Q: What does PET-OMat-S (machine-learned potential) give for a neutral zinc-on-scandium antisite (Zn$_{Sc}$) in tetragonal Zn$_2$ScGe in P4/mmm, tetragonal (32-atom cell, from the pure elements)?
A: The defect formation energy is 2.76 eV.

Q: What does LDA give for a neutral tungsten vacancy defect (Va$_{W}$) (site 3 of 3) in tetragonal Mo$_2$W$_4$VTa in P$\bar{4}$m2, tetragonal (32-atom cell, from the pure elements) (remark: doubtful: it includes the strain energy of another functional's geometry)?
A: The defect formation energy is 4.44 eV.

Q: What does r²SCAN+D3(BJ) give for a neutral In interstitial in In2Ga4N5As in P3 (36-atom cell, from the pure elements)?
A: The defect formation energy is 7.84 eV.

Q: What does MACE-MPA-0 (machine-learned potential) give for a neutral Pb vacancy (site 2 of 2) in Pb2TiSnO6 in R3 (30-atom cell, from the pure elements)?
A: The defect formation energy is 4.55 eV.

Q: What does SevenNet-l3i5 (machine-learned potential) give for a neutral ruthenium vacancy defect (v$_{Ru}$) (next to 4 Pt and 8 Ru) in orthorhombic Pt$_3$Ru$_5$ in Cmm2, orthorhombic (32-atom cell, Ru-rich)?
A: The defect formation energy is 1.02 eV.

Q: What does r²SCAN+D3(BJ) give for a neutral indium-on-barium antisite (In$_{Ba}$) (site 1 of 3) in monoclinic In$_2$Ba$_4$O in P2$_1$/m, monoclinic (28-atom cell, from the pure elements) (remark: doubtful: it includes the strain energy of another functional's geometry)?
A: The defect formation energy is 1.50 eV.

Q: What does r²SCAN give for a neutral gallium vacancy defect (v$_{Ga}$) (site 3 of 3) in tetragonal Ga$_6$PAs$_5$ in P$\bar{4}$m2, tetragonal (24-atom cell, from the pure elements)?
A: The defect formation energy is 4.15 eV.

Q: What does optB88-vdW give for a neutral Ti-on-Te antisite in TiPd9Te2 in P4/mmm (24-atom cell, from the pure elements) (remark: doubtful: it includes the strain energy of another functional's geometry)?
A: The defect formation energy is -1.83 eV.

Task: estimate the PBEsol+D3 result for a neutral Cd interstitial in Cd4Zn3S6Se in R3m (42-atom cell, from the pure elements) (remark: doubtful: it includes the strain energy of another functional's geometry).
Answer: defect formation energy 1.79 eV

Q: What does HSE give for a neutral gallium vacancy defect (v$_{Ga}$) (site 6 of 6) in monoclinic Al$_2$Ga$_6$N$_5$P$_3$ in Pm, monoclinic (32-atom cell, from the pure elements) (remark: doubtful: it includes the strain energy of another functional's geometry)?
A: The defect formation energy is 3.63 eV.

Task: estimate the r²SCAN result for a neutral aluminum vacancy defect (v$_{Al}$) (13-fold site) in trigonal Al$_6$Ga$_2$Ru in P31m, trigonal (27-atom cell, from the pure elements).
Answer: defect formation energy 0.51 eV

Task: estimate the HSE result for a neutral Mg-on-Y antisite in MgY2ScC in P4/mmm (40-atom cell, from the pure elements) (remark: doubtful: it includes the strain energy of another functional's geometry).
Answer: defect formation energy 1.25 eV